DFT results

Within EAM (force field), Fe4Co3Pd in P4/mmm is found to have a Voigt–Reuss–Hill shear modulus of 65.57 GPa, a VRH-averaged elastic modulus E of 176.0 GPa, a single-crystal elastic constant C11 of 219.1 GPa, a single-crystal elastic constant C12 of 166.8 GPa, a single-crystal elastic constant C13 of 168.9 GPa and a single-crystal elastic constant C33 of 222.8 GPa.
SnGeO2 in Cmc21 was studied in rev-vdW-DF2, where its E$_{form}$ equals -1.26 eV/atom.
Within PBEsol, monoclinic SnGeSi$_2$O$_8$ in Pm (+2.4% strain along the [001] axis, no transverse cell relaxation) is found to have a calculated smallest valence-to-conduction band gap at the same k-point of 2.034 eV.
Within PBE, tetragonal Pb$_2$AlVO$_6$ in P4/mmm (P = 4 GPa) is found to have an a-axis length of 3.843 Å, a length of lattice vector c of 7.691 Å, a density of 8.601 g/cm^3, a nearest-neighbor distance averaged over all atoms of 2.043 Å and an average Al-site bond length (6 nearest neighbors) of 1.942 Å.
Within PBE+U, Na2FeP2O7 in P-421m is found to have a largest atomic spin magnetic moment of 3.730 Bohr magnetons.
Within HSE06@PBE, Ca2ZrHfO6 in Fm-3m (on the lattice of Sr2ZrHfO6) is found to have a calculated energy gap of 5.25 eV.
Within PBEsol, cubic BaSnO3 in Pm-3m (+1% biaxial strain in the (111) plane) is found to have an a-axis length of 4.143 Å, a density of 7.103 g/cm^3, a nearest-neighbor distance averaged over all atoms of 2.240 Å, a distance from tin to the closest atom in its first coordination shell of 2.071 Å, a longest Sn–neighbour distance in the first coordination sphere of 2.071 Å and a strain along the (111) plane normal of -0.601 %. Measurements on unstrained BaSnO3 (cubic perovskite, Pm-3m) find a = 4.115 Å and a density of 7.23 g/cm³ (calculated from measured lattice constant).
Within PBEsol, orthorhombic Fe$_3$Co$_2$ in Fmmm (ε$_{biax}$ = +2% in the (100) plane) is found to have a net magnetization of 2.15 Bohr magnetons per atom.
Within SevenNet-0 (machine-learned potential), α-Ta$_2$C in P$\bar{3}$m1 (ε$_{biax}$ = -2% in the (0001) plane) is found to have a total energy per atom referenced to zero strain of 11.98 meV/atom and an average in-plane stress (σ$_{xx}$ + σ$_{yy}$)/2 (tensile > 0) of -6.748 GPa.
Si4GeSn3 in P2 (-3% biaxial strain in the (001) plane) was studied in PBE, where its mean density of states in a window of roughly ±0.2 eV centred on E$_F$ equals 0.052 states/eV per atom, its total energy per atom referenced to zero strain equals 16.31 meV/atom and its average in-plane stress (σ$_{xx}$ + σ$_{yy}$)/2 (tensile > 0) equals -3.434 GPa.
TaW in P4/mmm was studied in AM05, where its volume per atom equals 16.9 A^3/atom.
Within SCAN, rhombohedral NaAuBr$_2$ in R$\bar{3}$m (remark: doubtful) is found to have a direction-averaged hole mass m$_h$ (harmonic mean) of 1.061 m₀.